{"formula": "diamond cubic Si", "sg": "Fd-3m", "case": "Au on Si's site next to interstitial H, charge -1, spin 1/2, about C1 symmetry, nucleus: H with 1 Au at 1.62 Å, part of the defect, 2.62 Å from the atom with the most spin", "xc": "r²SCAN on HSE06 geometries", "isotropic ¹H hyperfine coupling a [MHz]": -9.30, "axial ¹H hyperfine coupling b (A∥ = a + 2b) [MHz]": -1.60, "net spin on the atom (in its Voronoi cell) [electrons]": 0.018}
{"formula": "short-circuited Ru(0001)/Hf0.5Zr0.5O2(111)/Ru(0001) capacitor with a polar Pca2_1 film", "case": "6 cation planes thick, ordered alloy, hcp Ru strained to fit the film, abrupt single-domain model, polarization counted from cubic fluorite, polarized from bottom to top, with one O vacancy just above cation plane 1 from the bottom (by its place in the cubic fluorite), on a site that is fourfold in the bulk, one per 45 Å², neutral cell", "xc": "LDA on r²SCAN+rVV10 geometries", "remark": "not checked against measurements", "vacancy formation energy (relative to O2 at 0 K, uncorrected) [eV]": 5.00}
{"formula": "fcc Pt", "case": "Be_Pt defect", "xc": "RPBE", "remark": "the same calculation in PBEsol missed its lab check", "isotropic principal value of the elastic dipole (positive if it expands the crystal) [eV]": -7.9}
{"formula": "amorphous mixed oxide of indium, gallium and zinc in the atomic proportions 1:1:2", "case": "90 O atoms, defect-free, quenched sample 2", "xc": "LAK on r²SCAN geometries", "remark": "such values missed their lab check; a learned potential made the glass", "mean size of the quadrupole coupling C_Q of ¹⁷O (over all) [MHz]": 3.26, "mean size of the quadrupole coupling C_Q of ¹⁷O (over the 41 bonded to 3 metals) [MHz]": 4.33, "mean size of the quadrupole coupling C_Q of ¹⁷O (over the 49 bonded to 4 metals) [MHz]": 2.37}